DFT results

36H-silicon carbide [P3m1, trigonal], (0001) plane strained biaxially by +1%, remaining dimensions unchanged by HSE06 hybrid DFT => theoretical band gap 2.68 eV; vs measured: unstrained SiC (phase not stated): band gap 3.0 eV (indirect, at low temperature)
Sr3CoC3P2N [Pm, monoclinic] by HSE06 hybrid DFT => theoretical band gap 0.79 eV
LuLi6Se8 [Fm-3m, cubic] by HSE06 hybrid DFT => theoretical band gap 0.00 eV
LaPdSb2 [P4/nmm, tetragonal] by HSE06 hybrid DFT => theoretical band gap 0.00 eV
CClN [I4mm, tetragonal] by RS-DDH => theoretical band gap 9.67 eV
HgMg4SeTe4 [Cm, monoclinic], external pressure of 4.5 GPa by HSE06 hybrid DFT => theoretical band gap 2.39 eV
Co4NiCu3 [R-3m, rhombohedral], -0.5% equibiaxial strain in (10-10) by PBEsol+DMFT => theoretical band gap 0.00 eV
Ba2CdF6 [I4/mmm, tetragonal], fixed Ba2MgF6 cell by r2SCAN meta-GGA => theoretical band gap 4.30 eV
Tl2VSCl5 [I4mm, tetragonal] by DFT-LDA => theoretical band gap 0.61 eV
Cd2Al2S2Se3 [P-3m1, trigonal] by PBEsol+D3 => theoretical band gap 0.66 eV
Al3In3N3P2As [P1], on the lattice of Al3Ga3N3P2As by r2SCAN meta-GGA (remark: doubtful: the gap is so narrow that the bands may be crossed or inverted) => theoretical band gap 0.10 eV
InGa2AlAs4 [Pm, monoclinic], +0.75% [100] uniaxial strain by PBE0@PBE => theoretical band gap 1.56 eV
NbAl4 [I4/m, tetragonal] by mBEEF => theoretical band gap 0.00 eV
KIn3As2Se2 [P-4m2, tetragonal] by HSE06 hybrid DFT => theoretical band gap 1.09 eV
Ba3SrNb2O9 [P-3m1, trigonal], +1.2% [11-20] uniaxial strain by B3PW91 => theoretical band gap 4.71 eV
Sr2AuCuP2 [P-6m2, hexagonal], fixed Sr2NiCuP2 cell by HSE06 hybrid DFT => theoretical band gap 0.00 eV
PbZn3Se4 [R3m, rhombohedral] by DFT (PBEsol) => theoretical band gap 0.62 eV
NiGeF4 [C2/c, monoclinic], external pressure of 3 GPa by r2SCAN+rVV10 => theoretical band gap 2.76 eV
Rh6Zn3Al2Ga [Cmmm, orthorhombic] by HSE12 => theoretical band gap 0.00 eV
RbKSc2P2O [I4mm, tetragonal] by HSE06 hybrid DFT => theoretical band gap 0.69 eV
ZnInN [P4/nmm, tetragonal] by HSE06 hybrid DFT => theoretical band gap 0.00 eV
V2MoO8 [C2/m, monoclinic], external pressure of 2 GPa by HSE06 hybrid DFT => theoretical band gap 0.89 eV
SrAsF [Cmcm, orthorhombic], fixed BaAsF cell by HSE12 => theoretical band gap 0.00 eV
Zr3Ru3Si2Ge [P-62m, hexagonal], P-62m chemical order, 50% hetero-pairs by HSE06 hybrid DFT => theoretical band gap 0.00 eV